Calculated properties

Mg4S7SeZn4 in P3m1, -3% equibiaxial strain in (10-10) by PBEsol → E_strain 13.05 meV atom⁻¹, average of the two in-plane principal stresses (tension taken as positive) -3.205 GPa
Hf2TiPd4P4 (hafnium titanium palladium phosphide) in Pm, uniaxial ε_[001] = -2.25%, ε⊥ = 0 by PET-OMat-S (machine-learned potential) → E_strain 6.752 meV atom⁻¹, uniaxial stress σ (positive in tension) -6.026 GPa
Mg3CdF8 (magnesium cadmium fluoride) in Cmmm, -1.5% equibiaxial strain in (100) by PET-OMat-S (machine-learned potential) → E_strain 3.602 meV atom⁻¹, average of the two in-plane principal stresses (tension taken as positive) -3.188 GPa
21H-silicon carbide, -3% equibiaxial strain in (0001) by PET-OMAD-S (machine-learned potential) → E_strain 35.02 meV atom⁻¹, average of the two in-plane principal stresses (tension taken as positive) -19.03 GPa
As3Ga4Sb in Cm, uniaxial ε_[001] = +3%, ε⊥ = 0 by PBEsol → E_strain 7.697 meV atom⁻¹, uniaxial stress σ (positive in tension) 3.337 GPa
Nb2MoO8 (niobium molybdenum oxide) in Cmm2, +2% equibiaxial strain in (001) by r2SCAN (remark: doubtful: two programs disagree under PBEsol) → E_strain 16.02 meV atom⁻¹
titanium triselenide in Cmcm, +2.4% equibiaxial strain in (010) by r2SCAN+D3(BJ) → E_strain 9.394 meV atom⁻¹, average of the two in-plane principal stresses (tension taken as positive) 2.884 GPa
Al2As3Ga2N in P-4m2, (001) biaxial strain, ε∥ = +2.25%, ε⊥ = 0 by GFN1-xTB (tight binding) → E_strain 9.003 meV atom⁻¹, average of the two in-plane principal stresses (tension taken as positive) 3.127 GPa
UPt2Sn in P63/mmc, +0.8% biaxial strain in the (0001) plane by PET-OMat-S (machine-learned potential) (remark: doubtful: it relaxed to a cell whose proportions differ from the given one's by over 8%) → E_strain 1.022 meV atom⁻¹, average of the two in-plane principal stresses (tension taken as positive) 0.892 GPa
Cu2MgSSe3Si in Cm, +1.6% equibiaxial strain in (001) by PET-MAD-S 1.6 (machine-learned potential) → E_strain 2.330 meV atom⁻¹, average of the two in-plane principal stresses (tension taken as positive) 1.089 GPa
C5HfNb2Si2 in R3m, -3% equibiaxial strain in (0001) by PET-OMAD-S (machine-learned potential) → E_strain 25.18 meV atom⁻¹, average of the two in-plane principal stresses (tension taken as positive) -10.73 GPa
orthorhombic indium tungstate, +1.5% equibiaxial strain in (001) by r2SCAN → E_strain 1.675 meV atom⁻¹, average of the two in-plane principal stresses (tension taken as positive) 0.945 GPa
Zr2W2N3 (zirconium tungsten nitride) in C2/m, +1.6% strain applied along the [100] axis by PET-OMat-S (machine-learned potential) → E_strain 2.662 meV atom⁻¹, uniaxial stress σ (positive in tension) 4.283 GPa
Cs2K2PSb3Zn4 in Cm, +2.4% strain applied along the [001] axis by PBEsol → E_strain 3.769 meV atom⁻¹, uniaxial stress σ (positive in tension) 1.626 GPa
CMo2N3Zr2 in Imm2, uniaxial ε_[010] = +1%, ε⊥ = 0 by SevenNet-l3i5 (machine-learned potential) → E_strain 1.685 meV atom⁻¹, uniaxial stress σ (positive in tension) 4.466 GPa
C4H8N2O2Se in P-1, (010) biaxial strain, ε∥ = +1%, ε⊥ = 0 by HSE06+D3 (remark: doubtful: the result may have an error that comes from the set-up or the analysis) → E_strain -0.172 meV atom⁻¹
LaRhSi2 (lanthanum rhodium silicide) in Cmcm, +2% strain applied along the [010] axis by MACE-MPA-0 (machine-learned potential) → E_strain 3.151 meV atom⁻¹, uniaxial stress σ (positive in tension) 2.659 GPa
Sr2IrPtSi2 in P-4m2, +3.6% shear strain between [100] and [001] by PET-OMat-S (machine-learned potential) → E_strain 3.118 meV atom⁻¹, τ 0.319 GPa
orthorhombic tridymite (SiO2) in C2221, +2% uniaxial strain along [100] by Tersoff (force field) → E_strain 1.446 meV atom⁻¹, uniaxial stress σ (positive in tension) 1.474 GPa
FMg6NSiSn in F-43m, -0.8% strain applied along the [111] axis by vdW-DF3-opt1 → E_strain 0.357 meV atom⁻¹, uniaxial stress σ (positive in tension) -0.833 GPa
Pd-Ni compound Pd5Ni4 in Immm, -1% strain applied along the [100] axis by SevenNet-0 (machine-learned potential) → E_strain 0.496 meV atom⁻¹, uniaxial stress σ (positive in tension) -1.208 GPa
Rh-Ni compound RhNi4 in I4/mmm, +2% equibiaxial strain in (001) by SevenNet-l3i5 (machine-learned potential) → E_strain 3.122 meV atom⁻¹, average of the two in-plane principal stresses (tension taken as positive) 1.895 GPa
Cd4SeTeS2 in Amm2, +0.8% biaxial strain in the (100) plane by LDA → E_strain 0.941 meV atom⁻¹, average of the two in-plane principal stresses (tension taken as positive) 0.676 GPa
cubic gallium nitride, uniaxial ε_[110] = -2.4%, ε⊥ = 0 by GFN1-xTB (tight binding) → E_strain 4.327 meV atom⁻¹, uniaxial stress σ (positive in tension) -4.556 GPa
Cu2HfTe3 (copper hafnium telluride) in C2/m, -3.6% strain applied along the [100] axis by BEEF-vdW → E_strain 8.004 meV atom⁻¹, uniaxial stress σ (positive in tension) -2.804 GPa
Sn3Pb3STe5 in Cm, -1.6% biaxial strain in the (001) plane by PBEsol → E_strain 5.121 meV atom⁻¹, average of the two in-plane principal stresses (tension taken as positive) -1.690 GPa
Ga2Al6N6AsP in Cm, +3% uniaxial strain along [100], other dimensions held by PBEsol → E_strain 9.924 meV atom⁻¹, uniaxial stress σ (positive in tension) 8.067 GPa
Cd2Hg3S2Se3 in Cm, -3.6% equibiaxial strain in (100) by N12 → E_strain 17.30 meV atom⁻¹, average of the two in-plane principal stresses (tension taken as positive) -2.660 GPa
Cs2TcF6 in P-3m1, +1.5% shear strain between [1-100] and [0001] by r2SCAN → E_strain 0.193 meV atom⁻¹, τ 0.212 GPa
Mo2S5Te3W2 in P3m1, -1.6% strain applied along the [11-20] axis by PET-OMat-S+D3(BJ) (machine-learned potential) → E_strain 2.793 meV atom⁻¹, uniaxial stress σ (positive in tension) -2.820 GPa
ReSTe in F-43m, -3% strain applied along the [110] axis by PET-OMAD-S (machine-learned potential) → E_strain 6.219 meV atom⁻¹, uniaxial stress σ (positive in tension) -3.303 GPa
Hf2Zr2N3 (hafnium zirconium nitride) in R3m, uniaxial ε_[0001] = +1.6%, ε⊥ = 0 by PET-MAD-S 1.6 (machine-learned potential) → E_strain 3.501 meV atom⁻¹, uniaxial stress σ (positive in tension) 5.236 GPa